First-principles data

Within HSE, a magnesium interstitial defect in GaN (in the lowest form on its migration path) (remark: a rival form or path lies close; not checked against measurements) is found to have a lowest principal value of the elastic dipole (positive if it expands the crystal) (charge +2, Fermi level at the valence band top) of 7.7 eV, a middle principal value of the elastic dipole (positive if it expands the crystal) (charge +2, Fermi level at the valence band top) of 16.5 eV and a highest principal value of the elastic dipole (positive if it expands the crystal) (charge +2, Fermi level at the valence band top) of 16.5 eV.
Within r²SCAN, a copper interstitial defect in α-Al2O3 [R-3c, rhombohedral] (in the lowest form on its migration path) (remark: the supercell may bias an open shell's anisotropy; not checked against measurements) is found to have a lowest principal value of the elastic dipole (positive if it expands the crystal) (charge +2, Fermi level at the valence band top) of 6.9 eV, a middle principal value of the elastic dipole (positive if it expands the crystal) (charge +2, Fermi level at the valence band top) of 10.7 eV and a highest principal value of the elastic dipole (positive if it expands the crystal) (charge +2, Fermi level at the valence band top) of 38.8 eV.
Substitutional lithium on the nickel site in MnP-type NiSi was studied in r²SCAN (remark: not checked against measurements), where its lowest principal value of the elastic dipole (positive if it expands the crystal) equals 3.0 eV, its middle principal value of the elastic dipole (positive if it expands the crystal) equals 3.3 eV and its highest principal value of the elastic dipole (positive if it expands the crystal) equals 3.6 eV.
An indium interstitial defect in MgO (in the lowest form on its migration path) was studied in HSE (remark: a rival form or path lies close; not checked against measurements), where its lowest principal value of the elastic dipole (positive if it expands the crystal) (charge +1, Fermi level at the valence band top) equals 36.6 eV, its middle principal value of the elastic dipole (positive if it expands the crystal) (charge +1, Fermi level at the valence band top) equals 36.6 eV and its highest principal value of the elastic dipole (positive if it expands the crystal) (charge +1, Fermi level at the valence band top) equals 45.6 eV.
The oxygen–vacancy complex (O_P–V_In) in InP (in its lowest form at each charge) was studied in HSE, where its lowest principal value of the elastic dipole (positive if it expands the crystal) (charge -1, Fermi level at the valence band top) equals -16.5 eV, its middle principal value of the elastic dipole (positive if it expands the crystal) (charge -1, Fermi level at the valence band top) equals -13.4 eV and its highest principal value of the elastic dipole (positive if it expands the crystal) (charge -1, Fermi level at the valence band top) equals -5.6 eV.
Within DD-r2SCAN, substitutional cobalt on the gallium site in β-Ga2O3 [C2/m, monoclinic] (in its lowest form at each charge) (remark: the supercell may bias an open shell's anisotropy; not checked against measurements) is found to have a lowest principal value of the elastic dipole (positive if it expands the crystal) (charge -1, Fermi level at the valence band top) of 3.6 eV, a middle principal value of the elastic dipole (positive if it expands the crystal) (charge -1, Fermi level at the valence band top) of 4.9 eV and a highest principal value of the elastic dipole (positive if it expands the crystal) (charge -1, Fermi level at the valence band top) of 6.4 eV.
A hydrogen interstitial defect in CuAu-I ordered GaInAs2 (an ordered alloy, in its lowest form at each charge) was studied in r²SCAN (remark: not checked against measurements), where its lowest principal value of the elastic dipole (positive if it expands the crystal) (charge +1, Fermi level at the valence band top) equals 3.2 eV, its middle principal value of the elastic dipole (positive if it expands the crystal) (charge +1, Fermi level at the valence band top) equals 5.1 eV and its highest principal value of the elastic dipole (positive if it expands the crystal) (charge +1, Fermi level at the valence band top) equals 9.3 eV.
Within HSE, substitutional scandium on the silicon site in 4H-SiC [P6_3mc, hexagonal] (in its lowest form at each charge) (remark: not checked against measurements) is found to have a lowest principal value of the elastic dipole (positive if it expands the crystal) (charge -1, Fermi level at the valence band top) of 13.3 eV, a middle principal value of the elastic dipole (positive if it expands the crystal) (charge -1, Fermi level at the valence band top) of 14.8 eV and a highest principal value of the elastic dipole (positive if it expands the crystal) (charge -1, Fermi level at the valence band top) of 14.8 eV.
Substitutional tungsten on the hafnium site in monoclinic ZrHfO4 [Pc, monoclinic] (an ordered alloy, in its lowest form at each charge) was studied in r²SCAN (remark: the supercell may bias an open shell's anisotropy; not checked against measurements), where its lowest principal value of the elastic dipole (positive if it expands the crystal) (charge 0) equals -3.9 eV, its middle principal value of the elastic dipole (positive if it expands the crystal) (charge 0) equals -2.8 eV and its highest principal value of the elastic dipole (positive if it expands the crystal) (charge 0) equals -2.5 eV.
O on N's site next to O on N's site in wurtzite AlN [P63mc] (in its lowest form at each charge) was studied in r²SCAN (remark: the pair may not be bound; not checked against measurements), where its lowest principal value of the elastic dipole (positive if it expands the crystal) (charge +2, Fermi level at the valence band top) equals -7.6 eV, its middle principal value of the elastic dipole (positive if it expands the crystal) (charge +2, Fermi level at the valence band top) equals -6.9 eV and its highest principal value of the elastic dipole (positive if it expands the crystal) (charge +2, Fermi level at the valence band top) equals 9.6 eV.
Within HSE, a vacancy of O next to interstitial H in cubic Sc2O3 [Ia-3] (in its lowest form at each charge) (remark: not checked against measurements) is found to have a lowest principal value of the elastic dipole (positive if it expands the crystal) (charge -1, Fermi level at the valence band top) of 1.7 eV, a middle principal value of the elastic dipole (positive if it expands the crystal) (charge -1, Fermi level at the valence band top) of 2.6 eV and a highest principal value of the elastic dipole (positive if it expands the crystal) (charge -1, Fermi level at the valence band top) of 5.3 eV.
The vacancy–hydrogen complex (V_Hf–H_i) in ferroelectric orthorhombic HfO2 (in its lowest form at each charge) was studied in HSE (remark: not checked against measurements), where its lowest principal value of the elastic dipole (positive if it expands the crystal) (charge -3, Fermi level at the valence band top) equals 4.5 eV, its middle principal value of the elastic dipole (positive if it expands the crystal) (charge -3, Fermi level at the valence band top) equals 12.8 eV and its highest principal value of the elastic dipole (positive if it expands the crystal) (charge -3, Fermi level at the valence band top) equals 14.8 eV.
The nitrogen–oxygen complex (N_Si–O_i) in Si (in its lowest form at each charge) was studied in HSE, where its lowest principal value of the elastic dipole (positive if it expands the crystal) (charge +1, Fermi level at the valence band top) equals -14.4 eV, its middle principal value of the elastic dipole (positive if it expands the crystal) (charge +1, Fermi level at the valence band top) equals -13.2 eV and its highest principal value of the elastic dipole (positive if it expands the crystal) (charge +1, Fermi level at the valence band top) equals -1.1 eV.
Within r²SCAN, the magnesium–vacancy complex (Mg_Ta–V_Ta) in alpha-Ta (in the lowest form on its migration path) (remark: a rival form or path lies close; the same calculation in PBEsol missed its lab check) is found to have a lowest principal value of the elastic dipole (positive if it expands the crystal) of -9.1 eV, a middle principal value of the elastic dipole (positive if it expands the crystal) of -7.6 eV and a highest principal value of the elastic dipole (positive if it expands the crystal) of -7.6 eV.
Within DD-r2SCAN, Ti on Sn's site in rutile SnO2 [P42/mnm] (in its lowest form at each charge) (remark: not checked against measurements) is found to have a lowest principal value of the elastic dipole (positive if it expands the crystal) (charge 0) of -9.5 eV, a middle principal value of the elastic dipole (positive if it expands the crystal) (charge 0) of -6.7 eV and a highest principal value of the elastic dipole (positive if it expands the crystal) (charge 0) of -5.7 eV.
Within r²SCAN, a titanium vacancy in anatase (TiO2) (in its lowest form at each charge) (remark: not checked against measurements) is found to have a lowest principal value of the elastic dipole (positive if it expands the crystal) (charge -4, Fermi level at the valence band top) of -4.0 eV, a middle principal value of the elastic dipole (positive if it expands the crystal) (charge -4, Fermi level at the valence band top) of 15.9 eV and a highest principal value of the elastic dipole (positive if it expands the crystal) (charge -4, Fermi level at the valence band top) of 15.9 eV.
Within HSE, a hydrogen interstitial defect in cubic C [Fd-3m, cubic] (in the lowest form on its migration path) (remark: the same calculation in r2SCAN missed its lab check) is found to have a lowest principal value of the elastic dipole (positive if it expands the crystal) (charge -1, Fermi level at the valence band top) of 2.5 eV, a middle principal value of the elastic dipole (positive if it expands the crystal) (charge -1, Fermi level at the valence band top) of 2.5 eV and a highest principal value of the elastic dipole (positive if it expands the crystal) (charge -1, Fermi level at the valence band top) of 42.1 eV.
Within HSE, Al on Y's site next to interstitial H in cubic Y2O3 [Ia-3] (in its lowest form at each charge) (remark: the supercell may bias an open shell's anisotropy; not checked against measurements) is found to have a lowest principal value of the elastic dipole (positive if it expands the crystal) (charge +2, Fermi level at the valence band top) of -9.0 eV, a middle principal value of the elastic dipole (positive if it expands the crystal) (charge +2, Fermi level at the valence band top) of -7.0 eV and a highest principal value of the elastic dipole (positive if it expands the crystal) (charge +2, Fermi level at the valence band top) of 3.1 eV.
Within HSEsol, the copper–fluorine complex (Cu_Zn–F_O) in ZnO (in its lowest form at each charge) (remark: not checked against measurements) is found to have a lowest principal value of the elastic dipole (positive if it expands the crystal) (charge 0) of 3.5 eV, a middle principal value of the elastic dipole (positive if it expands the crystal) (charge 0) of 5.9 eV and a highest principal value of the elastic dipole (positive if it expands the crystal) (charge 0) of 6.0 eV.
Interstitial Pt in β-Si3N4 [P63/m] (in its lowest form at each charge) was studied in r²SCAN (remark: not checked against measurements), where its lowest principal value of the elastic dipole (positive if it expands the crystal) (charge -2, Fermi level at the valence band top) equals 4.8 eV, its middle principal value of the elastic dipole (positive if it expands the crystal) (charge -2, Fermi level at the valence band top) equals 4.8 eV and its highest principal value of the elastic dipole (positive if it expands the crystal) (charge -2, Fermi level at the valence band top) equals 13.8 eV.
Within GGA-PBEsol, substitutional sulfur on the silicon site in tetragonal MoSi2 (remark: not checked against measurements) is found to have a lowest principal value of the elastic dipole (positive if it expands the crystal) of -1.9 eV, a middle principal value of the elastic dipole (positive if it expands the crystal) of 1.7 eV and a highest principal value of the elastic dipole (positive if it expands the crystal) of 1.7 eV.
A substitutional silver atom in Ru was studied in RPBE (remark: the same calculation in PBEsol missed its lab check), where its lowest principal value of the elastic dipole (positive if it expands the crystal) equals 5.6 eV, its middle principal value of the elastic dipole (positive if it expands the crystal) equals 5.6 eV and its highest principal value of the elastic dipole (positive if it expands the crystal) equals 8.1 eV.
Within r²SCAN, a vacancy of Si next to interstitial H in zinc-blende SiGe [F-43m] (an ordered alloy, in its lowest form at each charge) (remark: not checked against measurements) is found to have a lowest principal value of the elastic dipole (positive if it expands the crystal) (charge 0) of -12.0 eV, a middle principal value of the elastic dipole (positive if it expands the crystal) (charge 0) of -1.1 eV and a highest principal value of the elastic dipole (positive if it expands the crystal) (charge 0) of 4.2 eV.
Within RPBE, a substitutional vanadium atom paired with a vacancy in Mo (in the lowest form on its migration path) (remark: a rival form or path lies close; the same calculation in PBEsol missed its lab check) is found to have a lowest principal value of the elastic dipole (positive if it expands the crystal) of -12.3 eV, a middle principal value of the elastic dipole (positive if it expands the crystal) of -12.3 eV and a highest principal value of the elastic dipole (positive if it expands the crystal) of -11.9 eV.